Crystal & Space group & Functional & Formation energy [eV/atom] \\
\hline
Mn1 Ni5 Pt1 Ru1 & Immm & PET-OMat-S (machine-learned potential) & -0.03 \\